Calculated properties

| crystal | symmetry | method | remark | energy relative to the composition-weighted average of Y$_{3}$AlN$_{4}$ and Ti$_{3}$AlN$_{4}$ in their P-43m forms [meV/atom] |
|---|---|---|---|---|
| tetragonal AlTi$_{2}$YN$_{4}$ | P-42m | PBE | doubtful: it includes the strain energy of another functional's geometry | 62.33 |